At the PBEsol (partly with r²SCAN force constants) + T-matrix and Boltzmann transport level, Cr on C's site in 4H-SiC in P63mc (4H polytype, quasi-cubic (k) C site, neutral, 2 unpaired electrons, Cr relaxed off the site, like an interstitial beside a vacancy, 1e20 defects/cm³) (remark: the same calculation in r2SCAN missed its lab check; leaves out scattering by the defect's spin or reorientation; from a small supercell, whose images affect the defect strongly) shows a mean phonon-defect scattering rate from the mass change alone (2 THz) of 0.18 ns⁻¹, a mean phonon-defect scattering rate from the mass change alone (3 THz) of 1.1 ns⁻¹, a mean phonon-defect scattering rate from the mass change alone (4 THz) of 4.6 ns⁻¹, a mean phonon-defect scattering rate from the mass change alone (6 THz) of 60 ns⁻¹, a mean phonon-defect scattering rate from the mass change alone (8 THz) of 90 ns⁻¹ and a mean phonon-defect scattering rate from the mass change alone (12 THz) of 43 ns⁻¹.
At the r²SCAN + T-matrix and Boltzmann transport level, C on N's site in beta-Si3N4 in P63/m (2c (on the threefold axis) N site, charge +1, C relaxed off the site, no free-carrier scattering, 1e20 defects/cm³) (remark: this method missed its lab check on dopants that give free carriers; this method makes the pure crystal's conductivity far too high) shows a mean phonon-defect scattering rate from the mass change alone (2 THz) of 0.00063 ns⁻¹, a mean phonon-defect scattering rate from the mass change alone (3 THz) of 0.0043 ns⁻¹, a mean phonon-defect scattering rate from the mass change alone (4 THz) of 0.0088 ns⁻¹, a mean phonon-defect scattering rate from the mass change alone (6 THz) of 0.064 ns⁻¹, a mean phonon-defect scattering rate from the mass change alone (8 THz) of 0.34 ns⁻¹ and a mean phonon-defect scattering rate from the mass change alone (12 THz) of 2.9 ns⁻¹.
According to HSE06 (partly with r²SCAN force constants) + T-matrix and Boltzmann transport, W on the In site (W(In)) in InP (indium monophosphide) (neutral, 1 unpaired electron, 1e20 defects/cm³) (remark: the same calculation in r2SCAN missed its lab check; leaves out scattering by the defect's spin or reorientation; from a small supercell, whose images affect the defect strongly) has a mean phonon-defect scattering rate from the mass change alone (0.5 THz) of 0.018 ns⁻¹, a mean phonon-defect scattering rate from the mass change alone (1 THz) of 0.50 ns⁻¹, a mean phonon-defect scattering rate from the mass change alone (1.5 THz) of 10 ns⁻¹, a mean phonon-defect scattering rate from the mass change alone (2 THz) of 25 ns⁻¹ and a mean phonon-defect scattering rate from the mass change alone (3 THz) of 12 ns⁻¹.
According to PBEsol (partly with r²SCAN force constants) + T-matrix and Boltzmann transport, W on the Ga site (W(Ga)) in GaSb (gallium(III) antimonide) (charge +1, 2 unpaired electrons, no free-carrier scattering, 1e20 defects/cm³) (remark: the same calculation in r2SCAN missed its lab check on dopants that give free carriers; leaves out scattering by the defect's spin or reorientation; the host's gap nearly or wholly closes in this functional) has a mean phonon-defect scattering rate from the mass change alone (0.5 THz) of 0.072 ns⁻¹, a mean phonon-defect scattering rate from the mass change alone (1 THz) of 4.0 ns⁻¹, a mean phonon-defect scattering rate from the mass change alone (1.5 THz) of 29 ns⁻¹, a mean phonon-defect scattering rate from the mass change alone (2 THz) of 16 ns⁻¹ and a mean phonon-defect scattering rate from the mass change alone (3 THz) of 5.0 ns⁻¹.